Calculated properties

compound & functional & remark & result \\
\hline
the reaction BH3* → BH2* + H* on W(110) & harmonic transition-state theory on optB88-vdW//rev-vdW-DF2 & the same calculation in rev-vdW-DF2 missed its lab check on barriers & log10(kf/s⁻¹) at 200 °C 9.8; log10(kf/s⁻¹) at 300 °C 10.5; log10(kf/s⁻¹) at 400 °C 11.0; common logarithm of the rate constant of the back reaction in s⁻¹ per site, at 300 °C and unit coverages 7.7; log₁₀ of the surface reaction probability per collision from the gas phase at 300 °C 0.0 \\
splitting of chemisorbed Ru(C2H5)Cl(CO)3 into adsorbed Ru(C2H4)Cl(CO)3 and a hydrogen adatom on Al-terminated RuAl(100) & harmonic transition-state theory on optB88-vdW//rev-vdW-DF2 & the same calculation in rev-vdW-DF2 missed its lab check on barriers & log10(kf/s⁻¹) at 200 °C -3.2; log10(kf/s⁻¹) at 300 °C -0.5; log10(kf/s⁻¹) at 400 °C 1.5; common logarithm of the rate constant of the back reaction in s⁻¹ per site, at 300 °C and unit coverages 1.9 \\